{"formula": "orthorhombic NbOF3", "sg": "No. 39", "xc": "r²SCAN+rVV10 shifted to the HSE06 gap", "long-wavelength refractive index": 1.84, "ε_∞": 3.40, "refractive index at a wavelength of 589 nm": 1.89, "long-wavelength Δn": 0.109, "birefringence Δn at 589 nm": 0.140, "Abbe value": 28}
{"formula": "tetragonal MgMnInO4", "sg": "No. 91", "xc": "r²SCAN+U shifted to the HSE06 gap", "long-wavelength refractive index": 1.99, "ε_∞": 3.96, "refractive index at a wavelength of 589 nm": 2.06, "long-wavelength Δn": 0.119, "birefringence Δn at 589 nm": 0.127, "photon energy at which the direct absorption coefficient reaches 1 μm⁻¹ [eV]": 2.88}
{"formula": "thenardite (Na2SO4)", "xc": "r²SCAN shifted to the HSE06 gap", "long-wavelength refractive index": 1.51, "ε_∞": 2.29, "refractive index at a wavelength of 589 nm": 1.52, "long-wavelength Δn": 0.012, "birefringence Δn at 589 nm": 0.012, "Abbe value": 85, "measured": "refractive index = 1.464 (298 K), size of the birefringence = 0.015 (thenardite, single crystal, at 589 nm)"}
{"formula": "monoclinic NaVOF4", "sg": "No. 14", "xc": "r²SCAN shifted to the HSE06 gap", "long-wavelength refractive index": 1.63, "ε_∞": 2.66, "refractive index at a wavelength of 589 nm": 1.66, "long-wavelength Δn": 0.094, "birefringence Δn at 589 nm": 0.101, "Abbe value": 34}
{"formula": "tetragonal ordered Rb0.6Na0.4I0.6Cl0.4", "sg": "No. 139", "xc": "r²SCAN+rVV10 shifted to the HSE06 gap", "long-wavelength refractive index": 1.66, "ε_∞": 2.74, "refractive index at a wavelength of 589 nm": 1.69, "long-wavelength Δn": 0.006, "birefringence Δn at 589 nm": 0.006, "Abbe value": 28}
{"formula": "triclinic Sr2AcReO6", "sg": "No. 2", "xc": "r²SCAN shifted to the HSE06 gap", "long-wavelength refractive index": 2.20, "ε_∞": 4.83, "refractive index at a wavelength of 589 nm": 2.03, "long-wavelength Δn": 0.164, "birefringence Δn at 589 nm": 0.433, "photon energy at which the direct absorption coefficient reaches 1 μm⁻¹ [eV]": 1.48}
{"formula": "monoclinic RbGdCl4", "sg": "No. 13", "xc": "r²SCAN+rVV10 shifted to the HSE06 gap", "long-wavelength refractive index": 1.62, "ε_∞": 2.63, "refractive index at a wavelength of 589 nm": 1.64, "long-wavelength Δn": 0.037, "birefringence Δn at 589 nm": 0.040, "Abbe value": 55}
{"formula": "orthorhombic RbZnAuS2", "sg": "No. 67", "xc": "r²SCAN+rVV10 shifted to the HSE06 gap", "long-wavelength refractive index": 2.30, "ε_∞": 5.30, "refractive index at a wavelength of 589 nm": 2.45, "long-wavelength Δn": 0.225, "birefringence Δn at 589 nm": 0.355, "photon energy at which the direct absorption coefficient reaches 1 μm⁻¹ [eV]": 2.84}
{"formula": "monoclinic NaLiMnO3", "sg": "No. 12", "xc": "r²SCAN+U shifted to the HSE06 gap", "long-wavelength refractive index": 2.13, "ε_∞": 4.54, "refractive index at a wavelength of 589 nm": 2.22, "long-wavelength Δn": 0.184, "birefringence Δn at 589 nm": 0.218, "Abbe value": 16}
{"formula": "orthorhombic Ba2PdF6", "sg": "No. 64", "xc": "r²SCAN shifted to the HSE06 gap", "long-wavelength refractive index": 1.56, "ε_∞": 2.42, "refractive index at a wavelength of 589 nm": 1.57, "long-wavelength Δn": 0.024, "birefringence Δn at 589 nm": 0.026, "Abbe value": 62}
{"formula": "orthorhombic Ra2SrF6", "sg": "No. 71", "xc": "r²SCAN shifted to the HSE06 gap", "long-wavelength refractive index": 1.51, "ε_∞": 2.28, "refractive index at a wavelength of 589 nm": 1.52, "long-wavelength Δn": 0.001, "birefringence Δn at 589 nm": 0.002, "Abbe value": 94}
{"formula": "tetragonal Al2CO", "sg": "No. 115", "xc": "r²SCAN shifted to the HSE06 gap", "long-wavelength refractive index": 2.19, "ε_∞": 4.80, "refractive index at a wavelength of 589 nm": 2.28, "long-wavelength Δn": 0.180, "birefringence Δn at 589 nm": 0.259, "photon energy at which the direct absorption coefficient reaches 1 μm⁻¹ [eV]": 2.90, "measured": "Al2CO (hexagonal, P63mc): refractive index = 2.16 (at 589 nm, along c)"}
{"formula": "rhombohedral Ba2MgB2S6", "sg": "No. 166", "xc": "r²SCAN shifted to the HSE06 gap", "long-wavelength refractive index": 2.21, "ε_∞": 4.89, "refractive index at a wavelength of 589 nm": 2.31, "long-wavelength Δn": 0.328, "birefringence Δn at 589 nm": 0.397, "photon energy at which the direct absorption coefficient reaches 1 μm⁻¹ [eV]": 3.36}
{"formula": "monoclinic BiP4O12", "sg": "No. 15", "xc": "r²SCAN shifted to the HSE06 gap", "long-wavelength refractive index": 2.08, "ε_∞": 4.32, "refractive index at a wavelength of 589 nm": 1.53, "long-wavelength Δn": 0.142, "birefringence Δn at 589 nm": 0.704, "photon energy at which the direct absorption coefficient reaches 1 μm⁻¹ [eV]": 1.28}
{"formula": "C4H12F6N2Si", "sg": "C2/c", "xc": "r²SCAN+rVV10 shifted to the HSE06 gap", "long-wavelength refractive index": 1.45, "ε_∞": 2.11, "refractive index at a wavelength of 589 nm": 1.46, "long-wavelength Δn": 0.007, "birefringence Δn at 589 nm": 0.007, "Abbe value": 110}
{"formula": "monoclinic Na2PbPuCl8", "sg": "No. 10", "xc": "r²SCAN+rVV10 shifted to the HSE06 gap", "long-wavelength refractive index": 1.88, "ε_∞": 3.54, "refractive index at a wavelength of 589 nm": 1.89, "long-wavelength Δn": 0.113, "birefringence Δn at 589 nm": 0.156, "photon energy at which the direct absorption coefficient reaches 1 μm⁻¹ [eV]": 1.49}